At the r²SCAN level, moganite-type AlPO₄ (remark: without LO-TO splitting) shows a top zone-centre optical mode of 1243 cm-1. According to r²SCAN with spin–orbit coupling, electrons in BaSr3Zr4O12 (Pm) has a max. power factor/τ (T = 300 K) of 13 ×10¹⁰ W/(m K² s), a max. power factor/τ (T = 600 K) of 42 ×10¹⁰ W/(m K² s) and a max. power factor/τ (T = 900 K) of 74 ×10¹⁰ W/(m K² s). At the r²SCAN level, MgCaSi₂O₆ (C2/c) shows a frequency of the strongest IR mode of 955 cm-1, a maximum IR mode intensity of 1261 km/mol, a sum of IR intensities of 7081 km/mol and a maximum polar-mode LO frequency ωLO of 1120 cm-1. According to r²SCAN, InAgLa₂S₅ (Cmc2₁) has a longitudinal e_max of 0.71 C/m², a max. longitudinal piezo coefficient d of 11.7 pC/N, a largest shear piezoelectric strain coefficient of 18.4 pC/N, an abs(dh) of 2.0 pC/N, an effective g33 along the optimum direction of 48.8 mV m/N and a maximum thickness-mode electromechanical coupling coefficient k_t² of 2.2 %.